Calculated properties

| Crystal | System | Functional | Remark | Clamped-ion permittivity ε$_∞$,a | High-frequency relative permittivity ε$_∞$ in the b direction | High-frequency relative permittivity parallel to the c axis |
|---|---|---|---|---|---|---|
| RP-phase Sr$_2$HfO$_4$ | Pbca (No. 61), (001) film strained biaxially by -2%, axes of the Ruddlesden-Popper aristotype cell, a ≤ b | PBEsol on r2SCAN+rVV10 geometries | this method missed its lab check | 4.10 | 4.10 | 4.12 |
| RP-phase Sr$_2$TiO$_4$ | (001) film clamped to the lattice of SrMoO3, space group Fmm2, the ideal Ruddlesden-Popper cell's axes a ≤ b | PBEsol on r2SCAN+rVV10 geometries | this method missed its lab check | 5.04 | 5.04 | 4.83 |
| rutile TiO2 | (100) film strained 50% of the way to the lattice of MoO2, space group C2, the ideal rutile cell's axes | DFT-PBEsol | the same calculation in PBEsol on the r2SCAN+rVV10 structure missed its lab check; its symmetry isn't settled | 6.92 | 7.11 | 8.73 |
| perovskite SrTiO$_3$ with 1 Zn and 2 Nb both substituting for Ti per 4 formula units | most favorable arrangement found, cell and ions relaxed, space group P1, referred to pseudo-cubic axes a ≤ b ≤ c | DFT (LDA) | the same calculation in PBEsol on the r2SCAN+rVV10 structure missed its lab check | 5.38 | 5.37 | 5.41 |
| Sr$_4$Ti$_3$O$_{10}$:Zr (Ruddlesden-Popper structure, 1 Zr in place of Ti per 2 f.u.) | stress-free C2/m structure, axes of the undistorted Ruddlesden-Popper cell, a ≤ b | DFT (LDA) | the same calculation in PBEsol on the r2SCAN+rVV10 structure missed its lab check | 5.49 | 5.49 | 5.34 |
| B1 MgO with 1 substitutional Be on the Mg sublattice per 16-formula-unit supercell | (111) film clamped to the lattice of VN, space group Cm, pseudocubic axes a ≤ b ≤ c | PBEsol on r2SCAN+rVV10 geometries | this method missed its lab check | 3.15 | 3.15 | 3.16 |
| rutile TiO2 with 2 Dy for Ti and 1 O vacancy in 8 formula units | lowest arrangement found, stress-free, space group Imm2, the ideal rutile cell's axes a ≤ b | DFT-PBEsol | the same calculation in PBEsol on the r2SCAN+rVV10 structure missed its lab check | 5.34 | 5.34 | 5.93 |
| Ruddlesden-Popper Sr4Ti3O10 with 1 La for Sr and 1 Al for Ti in 2 formula units | lowest arrangement found, stress-free, space group C2, the ideal Ruddlesden-Popper cell's axes a ≤ b | PBEsol on r2SCAN+rVV10 geometries | this method missed its lab check | 5.51 | 5.43 | 5.24 |
| lanthanum- and fluorine-doped TiO$_2$ anatase (1 La in place of titanium and 1 F in place of oxygen in 16 formula units) | lowest-energy configuration found, zero stress, space group Pm, axes of the ideal anatase cell with a ≤ b | PBEsol on r2SCAN+rVV10 geometries | this method missed its lab check | 6.42 | 6.20 | 5.85 |
| perovskite SrTiO3 with 1 Hf for Ti in 4 formula units | (110) film at -2% biaxial strain, space group P1, pseudocubic axes a ≤ b | DFT-PBEsol | the same calculation in PBEsol on the r2SCAN+rVV10 structure missed its lab check; for one orientation of the dopants | 5.56 | 5.58 | 5.68 |
| Ba-alloyed SrTiO$_3$ perovskite with 4 Ba on the Sr sublattice per 8 formula units | one quasi-random cell, (001) film at +1% biaxial strain, space group Ama2, pseudocubic axes a ≤ b | PBEsol on r2SCAN+rVV10 geometries | this method missed its lab check; for one orientation of the dopants | 5.83 | 5.83 | 6.27 |
| rutile TiO$_2$ | (100) film strained 25% of the way to the lattice of WO2, space group Pnnm, the ideal rutile cell's axes | PBEsol on r2SCAN+rVV10 geometries | this method missed its lab check | 7.19 | 7.33 | 8.84 |
| perovskite CaTiO3 with 1 Sc for Ti and 1 F for O in 8 formula units | lowest arrangement found, stress-free, space group P1, pseudocubic axes a ≤ b ≤ c | DFT (LDA) | the same calculation in PBEsol on the r2SCAN+rVV10 structure missed its lab check | 5.87 | 5.92 | 5.71 |
| rutile-structured TiO$_2$ with La-for-Ti and F-for-O substitutions (2 and 2, respectively, per 8-f.u. supercell) | lowest-energy arrangement identified, zero stress, space group P1, ideal rutile cell setting with a ≤ b | DFT-PBEsol | the same calculation in PBEsol on the r2SCAN+rVV10 structure missed its lab check; the rutile cell is partly reconstructed | 4.98 | 4.79 | 5.50 |
| rutile TiO$_2$/SnO$_2$ (001) superlattice | 1 and 3 cation planes in turn, stress-free, space group Cmmm, the ideal rutile cell's axes a ≤ b | DFT (LDA) | the same calculation in PBEsol on the r2SCAN+rVV10 structure missed its lab check | 4.91 | 4.91 | 5.52 |
| SrTiO$_3$-based perovskite alloy with 1 La on the Sr sublattice and 1 Al on the Ti sublattice per 4 formula units | most stable configuration found, (001)-oriented film, +1% epitaxial strain, P1 symmetry, pseudocubic a ≤ b | DFT (LDA) | the same calculation in PBEsol on the r2SCAN+rVV10 structure missed its lab check; for one orientation of the dopants | 5.77 | 5.63 | 5.72 |
| perovskite-phase LaScO$_3$ | epitaxial (001) film, -3% in-plane biaxial strain, P21/m symmetry, axes a$_{pc}$ ≤ b$_{pc}$ | PBEsol on r2SCAN+rVV10 geometries | this method missed its lab check | 5.17 | 5.03 | 5.16 |
| rutile-structured TiO$_2$ with Al-for-Ti and F-for-O substitutions (2 and 2, respectively, per 8-f.u. supercell) | most stable configuration found, cell and ions fully relaxed, Cm symmetry, ideal rutile axes (a ≤ b) | DFT-PBEsol | the same calculation in PBEsol on the r2SCAN+rVV10 structure missed its lab check | 5.32 | 5.32 | 6.50 |
| perovskite-phase NdLuO$_3$ | stress-free Pnma crystal, a ≤ b ≤ c along the pseudocubic cell edges | DFT (LDA) | the same calculation in PBEsol on the r2SCAN+rVV10 structure missed its lab check | 4.68 | 4.68 | 4.38 |
| rutile TiO$_2$ supercell (8 formula units) with 1 Sn substituting for Ti | fully strained epitaxial (110) film on MoO$_2$, monoclinic Cm phase, ideal rutile axes, a ≤ b | DFT-PBEsol | the same calculation in PBEsol on the r2SCAN+rVV10 structure missed its lab check | 6.06 | 6.06 | 7.51 |
| perovskite-phase SrHfO$_3$ | stress-free Pnma crystal, a ≤ b ≤ c along the pseudocubic cell edges | PBEsol on r2SCAN+rVV10 geometries | this method missed its lab check | 4.42 | 4.45 | 4.45 |
| rutile TiO$_2$ with 2 Ti replaced by Ga and 1 by W in a supercell of 8 formula units | lowest-energy arrangement identified, zero stress, space group C2, ideal rutile cell setting with a ≤ b | DFT-PBEsol | the same calculation in PBEsol on the r2SCAN+rVV10 structure missed its lab check | 6.24 | 6.24 | 7.14 |
| anatase TiO2 with 3 Sc for Ti and 1 interstitial Sc in 12 formula units | lowest arrangement found, stress-free, space group P1, the ideal anatase cell's axes a ≤ b | DFT (LDA) | the same calculation in PBEsol on the r2SCAN+rVV10 structure missed its lab check | 5.95 | 5.68 | 5.48 |
| rutile TiO2 | (001) film at +1% biaxial strain, space group P42/mnm, the ideal rutile cell's axes a ≤ b | DFT (LDA) | the same calculation in PBEsol on the r2SCAN+rVV10 structure missed its lab check | 7.33 | 7.33 | 8.94 |